The N(O)–N(O) complex in tetragonal rutile SnO2 (charge -1, spin 1/2, about Cs symmetry, nucleus: Sn with 1 N at 2.02 Å and 5 O at 2.08 to 2.10 Å, 4.18 Å from the atom with the most spin, mean of 2 alike) was studied in PBEsol on HSE06 geometries (remark: the isotropic part lacks core polarization), where its isotropic ¹¹⁹Sn hyperfine coupling constant A_iso equals 104 MHz and its A_dip(¹¹⁹Sn) (A∥ = A_iso + 2A_dip) equals 1.46 MHz. the first intermediate in the aqueous cleavage of the Ti-O bond of Ti(OH)F2-OTi(OH)3 (a cluster model of TiO2) by H2O2 (keeping its O-O bond) (3 further explicit waters, etchant at 1 mol/L, a path on which the metal first binds the new group; at this point: with the bond whole and a new group other than water on the metal) was studied in ωB97M-V/SMD//B3LYP-D4, where its Ti(central)–O(leaving) Wiberg index equals 1.31, its net atomic charge of the titanium centre from intrinsic atomic orbitals equals 1.53 e and its leaving O atom charge (IAO) equals -0.70 e. inward hopping of O at the Ru (10-11) facet (the most weakly bound atom of an adsorbed layer of 10.6 O atoms/nm² (7 per cell), with the others left on the surface, from its most stable site up to 2.15 Å deep to that 2.15 to 4.3 Å deep) was studied in r²SCAN+rVV10 on rescaled rev-vdW-DF2 geometries (remark: not checked against measurements; a host atom moved far off its site), where its Ea (overall, without ZPE) equals 2.19 eV. Within r²SCAN + T-matrix and Boltzmann transport, Ni(C) in C (space group Fd-3m, cubic) (charge +2, no free-carrier scattering, 1e20 defects/cm³) (remark: this method missed its lab check on dopants that give free carriers) is found to have a phonon thermal conductivity degradation (T = 300 K) of 74 % and a defect contribution to the thermal resistivity at room temperature of 1.2 m K/kW. antipolar Pbca-Hf0.5Zr0.5O2 with 3.12% O-site vacancies that are not charge-compensated (clamped to the polar phase's (111) plane at +2% biaxial strain, in its own lowest orientation, one quasi-random Hf16Zr16O62 cell) was studied in DFT-PBEsol (remark: not checked against measurements), where its shortest axis of the pseudocubic unit cell equals 5.065 Å, its intermediate pseudocubic lattice parameter equals 5.075 Å and its long-axis lattice parameter of the pseudocubic cell equals 5.276 Å. a bilayer of BiTeBr (Te-Bi-Br from the bottom) on BiTeBr (Br-Bi-Te from the bottom) in AcB CbA stacking (sites lettered from the bottom, anions in capitals) was studied in r²SCAN+rVV10 (remark: not checked against measurements), where its interlayer gap Δz between the interfacial atomic planes equals 3.373 Å, its wavenumber of the rigid-layer shear mode equals 10.8 cm⁻¹ and its rigid-layer breathing mode frequency equals 22.4 cm⁻¹. Within LAK with a full core hole on r²SCAN geometries, an O atom (neighbours Zn at 1.96 Å (which has 4 O), In at 2.11 Å (5 O), In at 2.17 Å (4 O), In at 2.37 Å (6 O); 2.52 Å from the defect) at an O vacancy (charge +2; the missing O was bonded to 4 In; nearest metals In at 2.2 Å, In at 2.3 Å, In at 2.4 Å, In at 2.8 Å and Zn at 3.2 Å) in non-crystalline In-Zn oxide of metal composition In:Zn = 1:1 (1 eV broadening, energy scale calibrated to ZnO's measured peak) (remark: not checked against measurements; a learned potential made the glass) is found to have a X-ray absorption cross-section σ at O K-edge peak 1 of 3 of 0.98 Mb, a maximum cross-section σ_max of O K-edge absorption peak 2 of 3 of 0.73 Mb and a peak absorption cross section σ_peak at the oxygen K edge (3rd peak out of 3) of 0.46 Mb. Within rev-vdW-DF2, TiCl4 adsorbed on Al-terminated Al3Ti(110) precovered with 17.1 H per nm² (1.4 nm² cell) (remark: an adsorbed state may be short-lived; the search may have missed a lower arrangement of the layer) is found to have an adsorbate net charge from Bader charge analysis of -0.83 e, a work function shift upon adsorption of 0.70 eV and a largest harmonic frequency of the adsorbed species of 439 cm⁻¹. Within r²SCAN+rVV10, the band of the O-H stretch of hydrogen-bonded OH bonded to Si (2 modes per cell) at the reacting site before the step Hf-O-H* + AlMe3 → Hf-O-AlMe2* + CH4 (earlier: HfCl4 binds at O-H and loses Cl as HCl, then H2O replaces the grafted group's Cl with OH, releasing HCl (three times)) on Q³ α-cristobalite SiO2(101) surface (4.9 SiOH nm⁻²) (1.6 nm² cell) (remark: such values missed their lab check in r2SCAN+rVV10) is found to have a lowest harmonic normal-mode frequency within the band of 3330 cm⁻¹, a ν̃_harm of the band's highest-wavenumber component of 3359 cm⁻¹, a harmonic frequency ω seen with the IR field perpendicular to the surface plane of 3355 cm⁻¹ and a harmonic frequency ω as probed by a surface-parallel IR field of 3336 cm⁻¹. The O(i)–Hf(In) complex in ZnGaInO4 (space group P2/m, monoclinic) (with its cations ordered, on the In site with 6 O neighbours at a mean 2.19 Å, net spin 1 μB at charge +2 and 0 μB at charge +1) was studied in DD-r²SCAN, where its double donor level (2+/+) above Ev equals 1.06 eV and its double donor level (2+/+) below Ec equals 3.02 eV. Within ωB97M-V//r²SCAN+rVV10, the etch step *InCl + Cl2(g) → *InCl-Cl + Cl (on 1 As), where Cl is shared with In (Cl2 splitting its Cl-Cl bond; once the site has reacted with 1 Cl2) on clean InAs(110) surface (1.57 nm² cell) (remark: not checked against measurements; a barrierless path may exist; a higher saddle may lie on the way; a lower path may exist; the saddle covers only a later part of the step) is found to have an activation barrier relative to the initial state of 0.49 eV and a saddle-point energy relative to the separated reactants of -2.19 eV. one Co atom adsorbed on two Cu monolayers grown pseudomorphically on Ir(111) was studied in DFT-PBEsol (remark: not checked against measurements; the added element's arrangement is assumed), where its adatom migration barrier for hopping in the most favourable direction equals 0.148 eV and its Ea for exchange with a surface atom equals 0.064 eV. Within LAK on r²SCAN geometries, an O atom (neighbours Ga at 1.85 Å (which has 4 O), Zn at 1.94 Å (4 O), Zn at 1.98 Å (4 O), Zn at 2.27 Å (3 O); 4.71 Å from the defect) at an O vacancy holding one H (charge 0; as H on metal; the missing O was bonded to 1 Ga and 3 Zn; nearest metals Zn at 1.9 Å, Zn at 2.1 Å, Ga at 2.1 Å, Zn at 3.0 Å and Ga at 3.3 Å) in non-crystalline Ga-Zn oxide of metal composition Ga:Zn = 1:1 (remark: not checked against measurements; a learned potential made the glass; the structure isn't a minimum in HSE06; it may ionize in a larger cell; this form is never the stable one in HSE06) is found to have a Fermi contact coupling A_iso of ¹⁷O of -111 MHz, a principal ¹⁷O hyperfine coupling constant of smallest magnitude of -105 MHz, a ¹⁷O hyperfine principal value (intermediate in magnitude) of -105 MHz and a ¹⁷O hyperfine tensor eigenvalue of greatest magnitude of -124 MHz. Within harmonic transition-state theory on RPBE//rev-vdW-DF2, the reaction Rh(C2H4)2(Cp)* + O* → Rh(C2H4)2* + cyclo[CH(O)CHCHCHCH]* on Rh(111) precovered with 10.2 O per nm² (1.57 nm² cell) (remark: includes a transfer of charge that depends on the cell, and is probably overstated; only an estimate, as no saddle converged; may be too fast, as any rise to the separated fragments isn't counted) is found to have a log10 of the forward rate constant in s⁻¹ at 200 °C, per site at unit coverages of -3.3, a log10 of the forward rate constant in s⁻¹ at 300 °C, per site at unit coverages of -0.3 and a log10 of the forward rate constant in s⁻¹ at 400 °C, per site at unit coverages of 1.8. Within HSE06 on r²SCAN geometries, a Zn atom (bonded to 3 O; to 4 O without the defect; 3.92 Å from the defect) at an O vacancy holding one H (charge -1; as H on metal; the missing O was bonded to 3 Zn; nearest metals Zn at 1.7 Å, Zn at 1.7 Å, Zn at 2.8 Å, Zn at 3.1 Å and In at 3.1 Å) in amorphous In-Zn oxide (In:Zn = 1:2) (remark: such values missed their lab check; a learned potential made the glass; it may ionize in a larger cell; metals trap two of the electrons, and in HSE06 such forms are almost never as stable as charge +1; includes a lasting rearrangement of the glass) is found to have a nuclear quadrupole coupling constant C_Q of ⁶⁷Zn of 51.4 MHz. Within ωB97M-V/SMD//B3LYP-D4, the aqueous cleavage of the Si-H bond of Si-H on the dimer of a nine-atom cage cut from Si(100) and capped with H (a cluster model of silicon) by water (helped by NH3) (3 further explicit waters, etchant at 1 mol/L, associative path) (remark: this method missed its lab check) is found to have an electronic energy change on forming the reactant complex from the isolated reactants of -27.3 kJ mol⁻¹, an electronic energy of the first transition state (Si–O bond formation with hydrogen transfer) with respect to the isolated reactants of 15.4 kJ mol⁻¹, an electronic energy ΔE of the addition intermediate referenced to the free reactants of 1.3 kJ mol⁻¹, an electronic energy of the second transition state relative to the separated reactants (Si-H breaks and 2 H transfers) of 58.3 kJ/mol and an electronic energy ΔE of the product complex referenced to the free reactants of -59.3 kJ mol⁻¹. polar o-HfO2 with 6.25% of the cations replaced by Y and 1.56% of the O sites left vacant as compensation ((001) film at -2% biaxial strain, one quasi-random Hf30Y2O63 cell, uniform polarization reversal through the tetragonal structure) was studied in r²SCAN+rVV10 (remark: not checked against measurements), where its transition-state energy for polarization switching, relative to the initial polar state equals 62.5 meV per formula unit, its total energy change on polarization reversal with the dopant configuration frozen equals 20.8 meV per formula unit and its spontaneous polarisation along c, taken as half the switched charge equals 54.4 μC/cm2. Within PBE0-D3(BJ)/SMD//B3LYP-D4, the aqueous reaction HOOCCOOH + Ge(OH)3(OSiH3) → Ge(OH)3(OC(O)(C(O)(OH))) + SiH3(OH) (undissociated molecules at 1 mol/L in pure water, no explicit solvent) (remark: checked against only a few measurements) is found to have a reaction Gibbs energy ΔrG at 25 °C of 12.7 kJ mol⁻¹. Within DD-PBE0 on HSE06 geometries, the Ta(Zr)–Ge(Zr) complex in monoclinic ZrO2 (space group P21/c, monoclinic) (charge 0, spin 1/2, about C1 symmetry, nucleus: Zr with 7 O at 2.05 to 2.28 Å, 3.65 Å from the atom with the most spin) (remark: hardly checked against measurements for such a metal; this charge is never the stable one; the isotropic part lacks core polarization) is found to have an axial hyperfine parameter b of ⁹¹Zr (defined by A∥ = a + 2b) of -1.45 MHz. Within DD-PBE0 on HSE06 geometries, Pt(Ga) in zinc-blende GaAs (charge 0, spin 3/2, about Td symmetry, nucleus: Ga with 4 As at 2.45 to 2.46 Å, 8.01 Å from the atom with the most spin, mean of 12 alike) (remark: the ground state is unsure) is found to have a site spin magnetisation (Voronoi-cell integration) of 0.007 electrons. Within DFT (r2SCAN), the (111) surface of PdCu (space group Pm-3m, cubic) (15.5 Å slab, relaxed in the 1×1 cell, cut between atomic planes 0.86 Å apart, with Cu outermost on one side and Pd on the other) is found to have a work function φ (on the side cut with Cu outermost) of 4.65 eV and a work function φ (on the side cut with Pd outermost) of 4.67 eV. Ga(i) in NbC (space group Fm-3m, cubic) was studied in PBEsol on r²SCAN geometries (remark: not checked against measurements; the ideal crystal is unstable in this method; it pushes an atom of C off its site), where its dissolution energy of Ga, referenced to bulk Ga equals 7.20 eV. Within TASK on r²SCAN geometries, InAs (F-43m) with Hf on 3.12% of the In sites (5.6×10²⁰ cm⁻³) (periodic array of neutral dopants, at the undoped r2SCAN+rVV10 lattice, no spin-orbit coupling) (remark: not checked against measurements; dopant states pin the Fermi level, so the carrier count is an estimate) is found to have a host-core-aligned shift of the valence band maximum (VBM) with doping of -0.115 eV, a retained spectral weight at the valence band maximum (VBM) of 92 %, a projection of the VBM state onto Hf of 2.3 %, a spin splitting at the top of the valence band (E_minority − E_majority) of 0.010 eV, a ΔEC on doping (host-core aligned) of 0.066 eV and a CBM spectral weight of 97 %. Within ωB97X-D3(BJ), the transition state of the gas-phase oxygen transfer Pt(PF3)3 + N2O → PtO(PF3)3 + N2 (triplet path, step 2 of 2) is found to have a distance between the N and O atoms whose bond is broken in the reaction of 1.51 Å, a N-O Mayer bond order (bond broken by the reaction) of 0.76, a r(Pt–O) for the bond made in the reaction of 2.10 Å and a MBO of the Pt–O bond that forms in the reaction of 0.55.